MnGeI4 (space group C2/m), (100) surface by r2SCAN+rVV10 => surface energy 0.1 J/m²
lithium palladium silicide (LiPd₃Si₂) (space group No. 44), (0 0 1)-oriented surface by DFT (r2SCAN) => surface energy 1.3 J/m²
intermetallic Ta₂Ru(1 1 0) slab (space group No. 139) by DFT (r2SCAN) => surface energy 2.7 J/m²
tantalum gallium boride (Ta₄GaB) (space group No. 124), (1 0 0)-oriented surface by DFT (r2SCAN) => surface energy 2.8 J/m²
scandium molybdenum silicide (Sc₃Mo₂Si₃) (space group No. 193), (0001)-oriented surface by DFT (r2SCAN) => surface energy 1.9 J/m²
intermetallic ScRh₁₆Pt₇(1 0 -1) slab (space group No. 8) by DFT (r2SCAN) => surface energy 2.4 J/m²
intermetallic Sc₃Ni₂Al₄(11-21) slab (space group No. 174), non-spin-polarized by DFT (r2SCAN) => surface energy 1.6 J/m²
InAsTe3 (space group C2/m), (100) surface by DFT (r2SCAN) => surface energy 0.1 J/m²
silver zinc tin sulfide (Ag₂ZnSnS₄) (space group No. 121), (0 0 1)-oriented surface by DFT (r2SCAN) (remark: may be polar) => surface energy 1.1 J/m²
zirconium oxide (Zr₅O₂) (space group No. 15), (2 2 -1)-oriented surface by DFT (r2SCAN) => surface energy 1.8 J/m²
intermetallic Fe₁₁Os₅(2 1 1) slab (space group No. 123) by DFT (r2SCAN) => surface energy 3.0 J/m²
scandium nitride (Sc₄N) (space group No. 15), (0 2 1)-oriented surface by DFT (r2SCAN) => surface energy 1.4 J/m²
platinum molybdenum oxide (Pt₁₇MoO₃₆) (space group No. 164), (10-11)-oriented surface by r2SCAN+rVV10 (remark: may be polar) => surface energy 1.5 J/m²
bismuth oxyselenide (Bi₂O₂Se) (space group No. 139), (1 0 1)-oriented surface by DFT (r2SCAN) => surface energy 0.5 J/m²
SrCu9Si2 (space group I41/amd), (310) surface by DFT (r2SCAN) => surface energy 1.3 J/m²
manganese iron boride (MnFeB) (space group No. 12), (0 1 0)-oriented surface by DFT (r2SCAN) => surface energy 2.7 J/m²